When the band of the Si-O stretch of OH bonded to Si (mixed with the motion of the slab's own bonds; bend of OH bonded to Si; the higher in wavenumber of 2 such; 2 modes per cell) at the reacting site after the step O-H* + SiMe3(OEt) → O-SiMe2(OEt)* + CH4 on α-cristobalite SiO2(101) with a single-silanol density of 4.9 nm⁻² (lateral cell size 1.6 nm²) is calculated with r²SCAN+rVV10 (remark: not checked against measurements; the product may have lower forms), the infrared intensity (per cell, field normal to the surface) is 21 km/mol.
We ran DFT (r2SCAN) on F migration by the interstitial mechanism in Os [P63/mmc] (at the highest saddle for diffusion in three dimensions, F next to 4 Os) and found that its Bader charge of F is -0.71 e and its Bader volume of F is 6.3 Å³.
We ran rev-vdW-DF2 on an ordered monolayer of the phosphonic acid C8H19O3P (R-PO(OH)2 → RPO3H* + ½ H2, R = octyl) on unmodified ZrN (100) surface (packing density 4.77 molecules/nm², 1 per supercell) (remark: not checked against measurements) and found that its reaction energy per molecule (from the uncoated surface and the gas, negative if favourable) is -4.44 eV, its reaction energy per area (from the uncoated surface and the gas, negative if favourable) is -21.2 eV/nm² and its work function of the uncoated surface is 2.73 eV.
When an O atom (of a hydroxyl; neighbours Ga at 1.93 Å (which has 4 O), In at 2.16 Å (6 O); H at 0.979 Å; 0.98 Å from the defect) at interstitial H (charge -1; as a hydroxyl; nearest metals In at 2.5 Å, Ga at 2.6 Å, Ga at 2.6 Å, In at 3.0 Å and Ga at 3.2 Å) in amorphous In-Ga-O with In:Ga = 1:5 is calculated with HSE06 on r²SCAN geometries (remark: such values missed their lab check; a learned potential made the glass; metals trap two of the electrons, and in HSE06 such forms are almost never as stable as charge +1), the quadrupole coupling C_Q of ¹⁷O is 6.59 MHz and the field-gradient asymmetry η is 0.64.
When an O atom (bonded to 2 In and 2 Zn at 1.95 to 2.21 Å) in amorphous oxide with a metal composition of In:Ga:Zn = 2:1:2 (quenched, defect-free, sample ID 6) is calculated with r²SCAN with semicore states (remark: such values missed their lab check; a learned potential made the glass), the quadrupole coupling C_Q of ¹⁷O is 1.38 MHz.
When the complex formed by Cl on the O site and Ga on the Zr site (Cl(O)–Ga(Zr)) in monoclinic ZrO2 [No. 14] (charge +1, spin 1/2, on the O site with 3 Zr at a mean 2.09 Å, about C1 symmetry, nucleus: Zr with 7 O at 2.05 to 2.30 Å, 2.05 Å from the atom with the most spin) is calculated with hybrid DFT (HSE06) (remark: this charge is never the stable one; the isotropic part lacks core polarization), the axial ⁹¹Zr hyperfine coupling b (A∥ = a + 2b) is -0.67 MHz.
We ran HSE06 on r²SCAN geometries on an O atom (bonded to 2 Ga and 1 Zn; 2.47 Å from the defect) at interstitial H (charge -1; as a hydroxyl; nearest metals Ga at 2.5 Å, In at 2.7 Å, Ga at 2.9 Å, In at 2.9 Å and Ga at 3.1 Å) in amorphous oxide with a metal composition of In:Ga:Zn = 2:3:1 (remark: such values missed their lab check; a learned potential made the glass; metals trap two of the electrons, and in HSE06 such forms are almost never as stable as charge +1) and found that its quadrupole coupling C_Q of ¹⁷O is 5.00 MHz.
We ran PBEsol at r²SCAN's lattice on the complex formed by Si on the As site and an As vacancy (Si(As)–V(As)) in GaAs (charge 0, C1 symmetry, local vibrational mode: the highest of 3) and found that its harmonic wavenumber (64-site cell, one k-point) is 398 cm-1.
When the reaction Ge-Se + HCl → Ge-Cl + H-Se of one molecule with one Ge-Se bond in GeSe2 glass (initial state with the molecule next to one 2.5 Å bond chosen for a low-lying TS, where the attacked Ge has 3 Se neighbors and the leaving Se has 2 Ge, at 93° to that bond) is calculated with r²SCAN+rVV10 (remark: a learned potential made the glass), the Bader charge of the attacked Ge is 0.70 e, the Bader charge of the leaving Se is -0.56 e, the Bader charge of the molecule's Cl is -0.35 e and the Bader charge of the transferred H is 0.32 e.
When a surface Al atom (bonded to 4 O, and to O of the adsorbate; 1.1 Å below the adsorbate-free surface's top heavy atom) beside intact adsorbed Hf(MeCp)2Me(OMe) on amorphous Al2O3 with 7.2 OH per nm² (coverage 0.45 per nm²) is calculated with PBEsol ΔSCF on r²SCAN+rVV10 geometries (remark: its lab check passed, but had no case like this; one small patch, and a learned potential made the glass; the surface is metastable, as it has a lower form; its calibration, in a metal, may not carry over; a bond of the surface opens), the core-level Al 2p3/2 binding energy (from the vacuum level of the adsorbate-free surface, calibrated to one measured line) is 79.22 eV.
We ran PBE0-D3(BJ)/SMD//B3LYP-D4 on the wet-etch step in which aqueous HF2⁻ with NH4⁺ cleaves the Ge-Ge bond of GeH(GeH3)2-GeH3 (cluster model of Ge) (direct mechanism with no adduct intermediate, 3 additional explicit waters, preformed etchant complex at 1 mol/L) (remark: this method missed its lab check) and found that its Gibbs energy of the reactant complex relative to the separated reactants (25 °C) is 21.9 kJ/mol, its Gibbs energy of the intermediate relative to the separated reactants (with the bond broken and a new group on the center, 25 °C) is 152.2 kJ/mol and its Gibbs energy of the product complex relative to the separated reactants (25 °C) is 62.0 kJ/mol.
When a surface Pt atom (bonded to 9 Pt, and to Co of the adsorbate; level with the adsorbate-free surface's top heavy atom; one of 2 alike) beside the adsorbed product of the step Co(C5H5)(CO)* → Co(C5H5)* + CO* (earlier: CoCp(CO)2 dissociates at its bond to CO) on bare Pt(111) (coverage 0.94 per nm²) is calculated with r²SCAN on r²SCAN+rVV10 geometries (remark: the program warned about the relaxation's electronic state; the product may have lower forms), the Bader charge of Pt (ground state) is -0.14 e, the Bader charge of Pt (with the core hole, counting its charge) is -0.08 e and the range of the initial-state Pt 4f7/2 shifts over the like atoms (highest less lowest) is 0.09 eV.
When the ligand transfer F* + B(CH3)3 → CH3* + BF(CH3)2, which hands CH3 to a top Li atom (originally bonded to 5 F) on LiF(100) (1.18 nm² cell) is calculated with rev-vdW-DF2//r²SCAN+rVV10 (remark: not checked against measurements; the ligand ends on another atom), the reaction energy (from the separated reactants to the separated products) is 2.00 eV.
When the reaction Rh(C2H4)2(acac)* → Rh(CH3C(O)CHC(CH2)O)(C2H4)2* + H* on Rh(111) precovered with 10.2 O per nm² (1.57 nm² cell, acac: acetylacetonate) is calculated with RPBE//rev-vdW-DF2 (remark: any barrier to entering the layer is left out), the energy of the transition state relative to the gas-phase reactant is 2.04 eV.
We ran r²SCAN+rVV10 on the Mo(110)/w-Al0.67Sc0.33N(0001)/Mo(110) capacitor in short circuit (8 cation planes thick, ordered alloy with zigzag chains of the rarer cation, bcc Mo strained to fit the film, abrupt single-domain model, polarized from bottom to top, with one N vacancy in the outermost layer at the bottom interface, one per 83 Å², neutral cell, planes counted from the interface that the polarization points away from) (remark: not checked against measurements) and found that its defect-induced band shift relative to the Fermi level in cation plane 1 is -0.02 eV, its defect-induced band shift relative to the Fermi level in cation plane 2 is -0.02 eV, its defect-induced band shift relative to the Fermi level in cation plane 3 is 0.01 eV, its defect-induced band shift relative to the Fermi level in cation plane 4 is 0.02 eV, its defect-induced band shift relative to the Fermi level in cation plane 5 is 0.02 eV and its defect-induced band shift relative to the Fermi level in cation plane 6 is 0.01 eV.
We ran rev-vdW-DF2 on r²SCAN+rVV10 geometries on the reaction B-N + HBr → B-Br + H-N of one molecule with one B-N bond in amorphous sp²-bonded BN (mean over 3 typical bonds) (remark: the same calculation in r2SCAN+rVV10 missed its lab check on reaction energies; the glass is a bond-switching model; many such bonds gave no path; at some sites the attacked bond doesn't fully break) and found that its reaction energy (from the free gas and the empty glass, negative if favourable) is 1.32 eV.
We ran DFT-PBEsol on polar orthorhombic (Pca21) HfO2 with La on 6.25% of the cation sites and compensating vacancies on 1.56% of the O sites ((111) film at +3% biaxial strain, one quasi-random Hf30La2O63 cell, single domain, axis 1 the long one and 3 along the polarization as counted from fluorite) (remark: not checked against measurements) and found that its elastic constant C11 is 167 GPa, its elastic constant C22 is 309 GPa, its elastic constant C33 is 318 GPa, its elastic constant C23 is 81 GPa, its elastic constant C13 is 27 GPa and its elastic constant C12 is 41 GPa.
When interstitial He in Ru2Al3 [I4/mmm] (most stable site, He next to 2 Ru) is calculated with DFT (r2SCAN), the shortest He-Ru distance is 1.79 Å and the distance of He from the nearest ideal Ru site is 1.51 Å.
We ran rev-vdW-DF2 on H(ads) on Ru(10-15) predosed with H to 8.9 atoms per nm² (simulation cell of 1.69 nm² in the surface plane) (remark: this method missed its lab check on clean surfaces) and found that its formation energy (against H2(g)) is -0.48 eV.
We ran harmonic transition-state theory on optB88-vdW//rev-vdW-DF2 on the reaction Al(CH3)3Cl* + ZrCpCl2* → Zr(CH3)CpCl2* + Al(CH3)2Cl* on Al-terminated D023-ZrAl3(110) (remark: the same calculation in rev-vdW-DF2 missed its lab check on barriers) and found that its log10 of the forward rate constant in s⁻¹ (200 °C, per site at unit coverages) is 1.1, its log10 of the forward rate constant in s⁻¹ (300 °C, per site at unit coverages) is 3.0, its log10 of the forward rate constant in s⁻¹ (400 °C, per site at unit coverages) is 4.3 and its log10 of the backward rate constant in s⁻¹ (300 °C, per site at unit coverages) is 3.7.
When Pt adsorbed on free-standing single-layer GaSe is calculated with r²SCAN+rVV10 (remark: the same atoms are lower as another defect; such values missed their lab check), the transition level above valence band (-1/-2) is 2.69 eV, the transition level below conduction band (-1/-2) is -0.10 eV and the transition level relative to the vacuum level (-1/-2) is -3.39 eV.
When MoOBr(ad) → MoBr(ad) + O(ad) on β-Mo2N(001) (Mo/N-terminated) is calculated with rev-vdW-DF2, the Mo-O distance in the transition state (breaking bond) is 3.12 Å, the magnitude of the transition state's imaginary frequency (rigid slab) is 30 cm-1, the net Bader charge on the adsorbate in the transition state is -0.87 e and the zero-point correction to the forward barrier is -0.02 eV.
We ran HISS on the complex formed by C on the O site and an O vacancy (C(O)–V(O)) in beta-Ga2O3 [No. 12] (at O sites with 3 Ga neighbors (average 1.91 Å) and 4 Ga neighbors (average 2.01 Å), spin moment 1 μB in the -1 charge state and 0 μB in the -2 charge state, with the -2 charge state in a metastable structure) (remark: one charge is never the lowest (negative U); such values missed their lab check) and found that its relaxation energy (charge -1, from the geometry of charge -2) is 1.25 eV, its Huang Rhys factor (charge -1, from the geometry of charge -2) is 37, its effective phonon energy (charge -1, along the -1/-2 configuration coordinate) is 28 meV, its relaxation energy (charge -2, from the geometry of charge -1) is 1.18 eV, its Huang Rhys factor (charge -2, from the geometry of charge -1) is 35 and its effective phonon energy (charge -2, along the -1/-2 configuration coordinate) is 28 meV.
We ran DD-PBE0 on HSE06 geometries on Ga on In's site next to interstitial O in bixbyite In2O3 [Ia-3] (charge +1, spin 1/2, on the In site with 6 O at a mean 2.19 Å, about C1 symmetry, nucleus: In with 5 O at 2.07 to 2.20 Å, 2.96 Å from the atom with the most spin) and found that its quadrupole coupling eQVzz/h of ¹¹⁵In is -141 MHz and its net spin on the atom (in its Voronoi cell) is 0.003 electrons.